At the PBEsol level, monoclinic Ba$_4$Cl$_3$F$_5$ (Pm, monoclinic) shows a mean interatomic distance between fluorine and its 3 nearest neighbouring atoms of 2.665 Å and a mean interatomic distance between chlorine and its 3 nearest neighbouring atoms of 3.046 Å.